With r²SCAN+U, we obtain for blödite-type Na₂Co(SO₄)₂·4H₂O an E_VBM − E_VBM(opposite spin) of 0.24 eV and a fully spin-polarised energy range at the bottom of the conduction band of 1.26 eV.

Calculations on VPbNa₂Cl₆ (R3, no. 146) with r²SCAN+U+rVV10 yield an E_VBM − E_VBM(opposite spin) of 1.73 eV and a fully spin-polarised energy range at the bottom of the conduction band of 0.36 eV.

With r²SCAN, we obtain for VU₂Na₃Se₆ (C2/m, no. 12) an E_VBM − E_VBM(opposite spin) of 1.81 eV and a fully spin-polarised energy range at the bottom of the conduction band of 0.80 eV.

Calculations on SnNpLi₂Cl₈ (P-1, no. 2) with r²SCAN+U yield an E_VBM − E_VBM(opposite spin) of 0.12 eV and a fully spin-polarised energy range at the bottom of the conduction band of 0.71 eV.

With r²SCAN, we obtain for YSe₃O₉ (Cc, no. 9) an E_VBM − E_VBM(opposite spin) of 0.21 eV and a fully spin-polarised energy range at the bottom of the conduction band of 3.19 eV.

Calculations on CaNpP₂O₈ (C2, no. 5) with r²SCAN+U yield an E_VBM − E_VBM(opposite spin) of 0.39 eV and a fully spin-polarised energy range at the bottom of the conduction band of 0.92 eV.

With r²SCAN+U+rVV10, we obtain for VCrO₂Cl₂ (Pmm2, no. 25) an E_VBM − E_VBM(opposite spin) of 0.05 eV and a fully spin-polarised energy range at the bottom of the conduction band of 0.04 eV.

Calculations on CrSbTe (P2₁3, no. 198) with r²SCAN yield an E_VBM − E_VBM(opposite spin) of 0.03 eV and a fully spin-polarised energy range at the bottom of the conduction band of 0.61 eV.

With r²SCAN+U, we obtain for NaCaCeCl6 (P-31c) an E_VBM − E_VBM(opposite spin) of 1.96 eV and a fully spin-polarised energy range at the bottom of the conduction band of 0.81 eV.

With r²SCAN+U+rVV10, we obtain for Mn₃CoO₈ (R-3m, no. 166) an E_VBM − E_VBM(opposite spin) of 0.12 eV and a fully spin-polarised energy range at the bottom of the conduction band of 0.32 eV.

Calculations on PbCrPuO6 (P-31c) with r²SCAN+U yield an E_VBM − E_VBM(opposite spin) of 0.47 eV and a fully spin-polarised energy range at the bottom of the conduction band of 0.59 eV.

With r²SCAN+U, we obtain for CaCu3Cr2Sb2O12 (Pn-3) an E_VBM − E_VBM(opposite spin) of 0.65 eV and a fully spin-polarised energy range at the bottom of the conduction band of 1.19 eV.

Calculations on SrMn(PO4)2 (P-1) with r²SCAN+U yield an E_VBM − E_VBM(opposite spin) of 0.05 eV and a fully spin-polarised energy range at the bottom of the conduction band of 1.42 eV.

Calculations on MnTi₃V₂P₆O₂₄ (R3, no. 146) with r²SCAN+U yield an E_VBM − E_VBM(opposite spin) of 0.34 eV and a fully spin-polarised energy range at the bottom of the conduction band of 0.13 eV.

Calculations on NiCuF₄ (Cmmm, no. 65) with r²SCAN+U yield an E_VBM − E_VBM(opposite spin) of 0.32 eV and a fully spin-polarised energy range at the bottom of the conduction band of 2.05 eV.

Calculations on OsSr₂TlO₆ (P1, no. 1) with r²SCAN yield an E_VBM − E_VBM(opposite spin) of 0.58 eV and a fully spin-polarised energy range at the bottom of the conduction band of 0.08 eV.

With r²SCAN+U, we obtain for YTiP₂O₈ (C2, no. 5) an E_VBM − E_VBM(opposite spin) of 2.23 eV and a fully spin-polarised energy range at the bottom of the conduction band of 0.62 eV.

With r²SCAN+U+rVV10, we obtain for NiK₃Cl₆ (P4/mnc, no. 128) an E_VBM − E_VBM(opposite spin) of 0.17 eV and a fully spin-polarised energy range at the bottom of the conduction band of 1.79 eV.

Calculations on ZrCrCeO₆ (P4₂nm, no. 102) with r²SCAN+U yield an E_VBM − E_VBM(opposite spin) of 0.21 eV and a fully spin-polarised energy range at the bottom of the conduction band of 1.37 eV.

With r²SCAN+U, we obtain for PuRb₂Cl₆ (Cmc2₁, no. 36) an E_VBM − E_VBM(opposite spin) of 0.43 eV and a fully spin-polarised energy range at the bottom of the conduction band of 1.08 eV.

Calculations on C18H32CuN2O8P2 (P-1) with r²SCAN+rVV10 yield an E_VBM − E_VBM(opposite spin) of 0.16 eV and a fully spin-polarised energy range at the bottom of the conduction band of 0.20 eV.

With r²SCAN+U, we obtain for Cs2RbTiF6 (P-1) an E_VBM − E_VBM(opposite spin) of 4.58 eV and a fully spin-polarised energy range at the bottom of the conduction band of 0.64 eV.

Calculations on Cs3LaPu2S6 (C2/m) with r²SCAN+rVV10 yield an E_VBM − E_VBM(opposite spin) of 1.69 eV and a fully spin-polarised energy range at the bottom of the conduction band of 0.52 eV.

With r²SCAN+U, we obtain for PuSrLiCl₆ (P-31c, no. 163) an E_VBM − E_VBM(opposite spin) of 1.77 eV and a fully spin-polarised energy range at the bottom of the conduction band of 1.66 eV.

With r²SCAN+U, we obtain for RbNpS₂O₈ (P2₁/c, no. 14) an E_VBM − E_VBM(opposite spin) of 2.40 eV and a fully spin-polarised energy range at the bottom of the conduction band of 0.83 eV.

Calculations on ULiNaBr₆ (P-31c, no. 163) with r²SCAN+U yield an E_VBM − E_VBM(opposite spin) of 0.75 eV and a fully spin-polarised energy range at the bottom of the conduction band of 1.00 eV.

With r²SCAN+U, we obtain for V₄SrO₁₀ (Cm, no. 8) an E_VBM − E_VBM(opposite spin) of 2.11 eV and a fully spin-polarised energy range at the bottom of the conduction band of 0.36 eV.

Calculations on Nb₃CdBi₆O₁₈ (P1, no. 1) with r²SCAN yield an E_VBM − E_VBM(opposite spin) of 0.07 eV and a fully spin-polarised energy range at the bottom of the conduction band of 2.37 eV.

With r²SCAN+U, we obtain for Ba2CuAlF9 (P21) an E_VBM − E_VBM(opposite spin) of 0.49 eV and a fully spin-polarised energy range at the bottom of the conduction band of 3.55 eV.

Calculations on K₂Cu(C₂O₄)₂·4H₂O (P2₁/c, no. 14) with r²SCAN+U+rVV10 yield an E_VBM − E_VBM(opposite spin) of 0.36 eV and a fully spin-polarised energy range at the bottom of the conduction band of 0.92 eV.

With r²SCAN+rVV10, we obtain for C₄H₁₂Cu₃N₂₀ (P-1, no. 2) an E_VBM − E_VBM(opposite spin) of 0.01 eV and a fully spin-polarised energy range at the bottom of the conduction band of 2.48 eV.

Calculations on MgPt₃S₆O₂₄ (R3, no. 146) with r²SCAN yield an E_VBM − E_VBM(opposite spin) of 0.69 eV and a fully spin-polarised energy range at the bottom of the conduction band of 0.01 eV.